RPBE//r2SCAN+rVV10 predicts that the etch step Br2(g) → Br (on 1 Al) + Br (on 1 O) (Br2 breaking its Br-Br bond) on bare α-Al2O3(0001) (1.37 nm² cell) (remark: not checked against measurements) has an activation energy from the adsorbed state of 0.62 eV, a TS energy relative to isolated reactants of 0.34 eV and a reverse barrier (from the adsorbed state) of 0.47 eV. HSE06-D3(BJ)//r2SCAN+rVV10 predicts that the reaction O-H* + SiMe3(NEt2) → O-SiMe2(NEt2)* + CH4 (first ligand exchange) on low-cristobalite SiO2(101) with 4.9 single silanol groups per square nanometre (1.63 nm² surface cell) (remark: r2SCAN+rVV10 missed its lab check on barriers) has an activation energy from the adsorbed state of 2.08 eV, an E_TS relative to separated reactants of 1.08 eV, a reverse barrier height with respect to the products in their adsorbed state of 3.21 eV and an overall energy barrier including desorption (largest rise from any state to a later one) of 2.08 eV. HSE06-D3(BJ)//r2SCAN+rVV10 gives the reaction O-H* + GeH4 → O-GeH3* + H2 on OH-terminated amorphous HfO2 (6.7 OH nm⁻²) (1.19 nm² supercell) (remark: r2SCAN+rVV10 missed its lab check on barriers; one patch of a glass that a learned potential made) an activation barrier from the adsorbed state of 1.59 eV and an E_TS relative to the separated reactants of 1.06 eV. HSE06-D3(BJ)//r2SCAN+rVV10 with a ωB97M-V cluster correction gives the reaction AsH3(g) → AsH2* + H* (dissociative adsorption) at the two atoms of one dimer (bare Si and bare Si) on otherwise H-passivated Si(001)-2×1 surface (2.36 nm² surface cell) (remark: r2SCAN+rVV10 missed its lab check on barriers) an activation energy from the adsorbed state of 0.73 eV, an E_TS relative to separated reactants of -0.16 eV and a reverse barrier of 2.54 eV. rev-vdW-DF2//r2SCAN+rVV10 gives the reaction N-H* + MoCp2H2 → N-MoH(C5H5)2* + H2 (MoCp2H2 = bis(cyclopentadienyl)dihydridomolybdenum) on NH2/NH-terminated amorphous Si3N4 (4.3 NH2/nm², 4.3 NH/nm²) (1.16 nm² supercell) (remark: r2SCAN+rVV10 missed its lab check on barriers; its edge-sharing tetrahedra may be unusually reactive; one patch of a glass that a learned potential made; the slab has a lower form) an activation barrier from the adsorbed state of 2.59 eV and an E_TS relative to the separated reactants of 1.83 eV. r2SCAN+rVV10 predicts that the reaction Si-H* + Si2H6 → Si-SiH2(SiH3)* + H2 on Si0.5Ge0.5(100)-(2×1), with one H on each dimer atom (1.22 nm² cell) (remark: this method missed its lab check on barriers; one random arrangement of the alloy; other bonds change too) has an activation barrier from the adsorbed state of 2.24 eV and an E_TS relative to the separated reactants of 1.88 eV. RPBE//r2SCAN+rVV10 predicts that the reaction 2 As (top layer) → As2(g) + a dimer vacancy (desorption of a group V dimer) at the two atoms of one dimer (bare As and bare As) on clean Si(001)-2x1, As top layer (2.36 nm² surface cell) (remark: not checked against measurements; for the first to leave a perfect terrace; its electronic state is in doubt; no saddle was found) has a barrier height of 5.42 eV. rev-vdW-DF2//r2SCAN+rVV10 predicts that the reaction [C6H6N]* + Mo(NMe2)4 → NMe2* + [C6H6N]Mo(NMe2)3 (Mo(NMe2)4 = tetrakis(dimethylamido)molybdenum) at a full inhibitor layer of aniline (bound by aniline → C6H6N* + ½ H2; 4.5 per nm²) on pristine TiN(100) (1.78 nm² supercell) (remark: not checked against measurements; from a constrained structure, not a true saddle; its electronic state is in doubt) has an activation barrier from the adsorbed state of 4.61 eV. rev-vdW-DF2//r2SCAN+rVV10 gives the reaction C2H5* → H* + C2H4(g) (β-hydride elimination; the group's β H atom goes to a surface P atom that is bonded to its site) at the two atoms of one dimer (Ga-C2H5 and bare P) on otherwise clean GaP(001) with the (2×4) mixed-dimer reconstruction (2.36 nm² surface cell) (remark: not checked against measurements) a barrier height of 1.09 eV, a reverse barrier height with respect to the products in their adsorbed state of 0.28 eV and an overall energy barrier including desorption (largest rise from any state to a later one) of 1.09 eV. HSE06-D3(BJ)//r2SCAN+rVV10 predicts that the reaction H* + H* → H2(g) (recombinative desorption) at the two atoms of one dimer (Si-H and Si-H) on H-covered Si(001)-2×1, with one Ga atom just under the site (2.36 nm² surface cell) (remark: r2SCAN+rVV10 missed its lab check on barriers; its electronic state is in doubt) has a barrier height of 1.82 eV. r2SCAN+rVV10 predicts that the reaction SiH2Cl2(g) + H* → SiH2Cl* + HCl(g) (exchange with a surface group; the two bonds swap partners) at a surface C atom on 4H-SiC(000-1) covered by adsorbed hydrogen (0.98 nm² supercell) (remark: not checked against measurements) has an activation energy from the adsorbed state of 2.53 eV, a TS energy relative to isolated reactants of 2.24 eV, a back-reaction barrier from the surface-bound products of 2.00 eV and an overall energy barrier including desorption (largest rise from any state to a subsequent one) of 2.53 eV. optB88-vdW//r2SCAN+rVV10 predicts that the reaction SiH2(NEt2)2 → C8H21N2Si* + H* (by C-H scission; SiH2(NEt2)2 = bis(diethylamino)silane) on pristine Mo(110) (1.12 nm² supercell) (remark: r2SCAN+rVV10 missed its lab check on barriers; crowded by its periodic images) has an activation barrier from the adsorbed state of 0.77 eV.